triclinic Pb<sub>4</sub>Cd<sub>2</sub>O<sub>4</sub>BrCl<sub>3</sub> (space group No. 1), ε<sub>biax</sub> = +0.75% in the (010) plane by LDA → mean electron effective mass 0.45 electron masses
trigonal KNiO<sub>6</sub>I (space group No. 149), +2.4% axial strain along [0001] at fixed cross-section by r²SCAN (remark: doubtful) → mean electron effective mass 4.12 electron masses
C6H18AlCl3N2 (space group Pnma, #62), +2% strain applied along the [100] axis by rVV10 → mean electron effective mass 1.29 electron masses
monoclinic Ag<sub>2</sub>HgSiSTe<sub>3</sub> (space group No. 8) by PBEsol → mean electron effective mass 0.09 electron masses
triclinic C<sub>10</sub>H<sub>12</sub>As<sub>2</sub>O<sub>8</sub>S<sub>2</sub> (space group No. 2) by HSE06+D3(BJ) (remark: doubtful: the cell isn't fully relaxed) → mean electron effective mass 1.39 electron masses
orthorhombic GaAl<sub>5</sub>SbAs<sub>5</sub> (space group No. 25) by PBEsol+D3(BJ) → mean electron effective mass 0.20 electron masses
monoclinic Cd<sub>4</sub>Mg<sub>2</sub>SeTe<sub>5</sub> (space group No. 8) by LDA → mean electron effective mass 0.09 electron masses
C9Fe3O9Te2 (space group P-1), at 1.5 GPa by r2SCAN+rVV10 (remark: doubtful) → mean electron effective mass 3.81 electron masses
C24H16N2 (space group P21/c) by LDA (remark: doubtful) → mean electron effective mass 3.65 electron masses
C8H8I4 (space group P21/c), +2% uniaxial strain along [010] by rVV10 → mean electron effective mass 1.85 electron masses
delta-VPO<sub>5</sub> by r²SCAN → mean electron effective mass 2.91 electron masses
tetragonal MgCu<sub>2</sub>SiS<sub>4</sub> (space group No. 121) by LDA → mean electron effective mass 0.26 electron masses
monoclinic GaBr<sub>2</sub>I (space group No. 12), external pressure of 2 GPa by r2SCAN+D3(BJ) → mean electron effective mass 0.55 electron masses
BaRhO6Br (space group P312) by r²SCAN (remark: doubtful: two programs disagree under PBEsol) → mean electron effective mass 2.02 electron masses
monoclinic C<sub>6</sub>H<sub>18</sub>BGaO (space group No. 14), external pressure of 0.5 GPa by HSE06+D3 → mean electron effective mass 0.88 electron masses
tetragonal Ba<sub>2</sub>AgLiTe<sub>2</sub>F<sub>2</sub> (space group No. 115) by rSCAN → mean electron effective mass 0.32 electron masses